DFT results

SrCa3Co (P2_1/m, monoclinic) by DFT-r2SCAN → electric field gradient (EFG) V_zz at strontium nuclei 1.68 ×10²¹ V/m², EFG asymmetry parameter η at the Sr site 0.52, magnitude of C_Q(Sr) 12.4 MHz, maximum strontium nuclear quadrupole resonance (NQR) frequency 2.02 MHz, electric field gradient (EFG) V_zz at cobalt nuclei -2.64 ×10²¹ V/m², EFG asymmetry parameter η at the Co site 0.70
FeGeP6 (C2/m, monoclinic) by DFT-r2SCAN → electric field gradient (EFG) V_zz at iron nuclei -2.01 ×10²¹ V/m², EFG asymmetry parameter η at the Fe site 0.91, electric field gradient (EFG) V_zz at germanium nuclei 2.32 ×10²¹ V/m², EFG asymmetry parameter η at the Ge site 0.89, magnitude of C_Q(Ge) 11.0 MHz, maximum germanium nuclear quadrupole resonance (NQR) frequency 1.70 MHz
Lu2Zr2O7 (C2/m, monoclinic) by DFT-r2SCAN → electric field gradient (EFG) V_zz at lutetium nuclei -16.7 ×10²¹ V/m², EFG asymmetry parameter η at the Lu site 0.34, magnitude of C_Q(Lu) 1413 MHz, maximum lutetium nuclear quadrupole resonance (NQR) frequency 299 MHz, electric field gradient (EFG) V_zz at zirconium nuclei -5.19 ×10²¹ V/m², EFG asymmetry parameter η at the Zr site 0.55
Ca2AuGa (P21/m) by DFT-r2SCAN → electric field gradient (EFG) V_zz at gallium nuclei -1.56 ×10²¹ V/m², EFG asymmetry parameter η at the Ga site 0.28, magnitude of C_Q(Ga) 6.45 MHz, maximum gallium nuclear quadrupole resonance (NQR) frequency 3.26 MHz
Au2NbGa (P4/mmm, tetragonal) by DFT-r2SCAN → electric field gradient (EFG) V_zz at niobium nuclei 6.30 ×10²¹ V/m², EFG asymmetry parameter η at the Nb site 0.00, magnitude of C_Q(Nb) 48.8 MHz, maximum niobium nuclear quadrupole resonance (NQR) frequency 8.13 MHz, electric field gradient (EFG) V_zz at gallium nuclei -2.24 ×10²¹ V/m², EFG asymmetry parameter η at the Ga site 0.00
lithium tellurate (P4_122, tetragonal) by DFT-r2SCAN → electric field gradient (EFG) V_zz at tellurium nuclei -11.0 ×10²¹ V/m², EFG asymmetry parameter η at the Te site 0.81
CeAc(BO3)2 (C2/c, monoclinic) by r2SCAN+U → electric field gradient (EFG) V_zz at actinium nuclei 14.3 ×10²¹ V/m², EFG asymmetry parameter η at the Ac site 0.50, electric field gradient (EFG) V_zz at boron nuclei 2.67 ×10²¹ V/m², EFG asymmetry parameter η at the B site 0.09, magnitude of C_Q(B) 2.62 MHz, maximum boron nuclear quadrupole resonance (NQR) frequency 1.31 MHz
Ba2ScTaS6 (P2_1/c, monoclinic) by DFT-r2SCAN → electric field gradient (EFG) V_zz at barium nuclei 3.78 ×10²¹ V/m², EFG asymmetry parameter η at the Ba site 0.85, magnitude of C_Q(Ba) 21.6 MHz, maximum barium nuclear quadrupole resonance (NQR) frequency 12.0 MHz, electric field gradient (EFG) V_zz at scandium nuclei 0.175 ×10²¹ V/m², EFG asymmetry parameter η at the Sc site 0.74
CsAs4O6Br (P6/mmm, hexagonal) by r2SCAN+rVV10 → electric field gradient (EFG) V_zz at bromine nuclei 0.65 ×10²¹ V/m², EFG asymmetry parameter η at the Br site 0.00, magnitude of C_Q(Br) 4.85 MHz, maximum bromine nuclear quadrupole resonance (NQR) frequency 2.43 MHz
C11H9FN2O5 (P-1, triclinic) by r2SCAN+rVV10 → electric field gradient (EFG) V_zz at fluorine nuclei 29.0 ×10²¹ V/m², EFG asymmetry parameter η at the F site 0.10
LaVNiP2 (I-4m2, tetragonal) by DFT-r2SCAN → electric field gradient (EFG) V_zz at phosphorus nuclei -3.32 ×10²¹ V/m², EFG asymmetry parameter η at the P site 0.56
Na2AgRhF8 (Cmmm, orthorhombic) by DFT-r2SCAN → electric field gradient (EFG) V_zz at rhodium nuclei -20.8 ×10²¹ V/m², EFG asymmetry parameter η at the Rh site 0.24
Sr3ScSn6 (R-3c, rhombohedral) by DFT-r2SCAN → electric field gradient (EFG) V_zz at strontium nuclei 1.20 ×10²¹ V/m², EFG asymmetry parameter η at the Sr site 0.99, magnitude of C_Q(Sr) 8.84 MHz, maximum strontium nuclear quadrupole resonance (NQR) frequency 1.35 MHz, electric field gradient (EFG) V_zz at scandium nuclei -0.22 ×10²¹ V/m², EFG asymmetry parameter η at the Sc site 0.00
Nb5Cu (Cmmm) by DFT-r2SCAN → electric field gradient (EFG) V_zz at copper nuclei -0.44 ×10²¹ V/m², EFG asymmetry parameter η at the Cu site 0.72, magnitude of C_Q(Cu) 2.33 MHz, maximum copper nuclear quadrupole resonance (NQR) frequency 1.26 MHz
YRe4B4 (P4_2/nmc, tetragonal) by DFT-r2SCAN → electric field gradient (EFG) V_zz at boron nuclei 0.40 ×10²¹ V/m², EFG asymmetry parameter η at the B site 0.83, magnitude of C_Q(B) 0.390 MHz, maximum boron nuclear quadrupole resonance (NQR) frequency 0.216 MHz
K4Nb8SiO18(PO4)4 (P-4m2, tetragonal) by DFT-r2SCAN → electric field gradient (EFG) V_zz at silicon nuclei 0.40 ×10²¹ V/m², EFG asymmetry parameter η at the Si site 0.00, electric field gradient (EFG) V_zz at phosphorus nuclei -1.96 ×10²¹ V/m², EFG asymmetry parameter η at the P site 0.23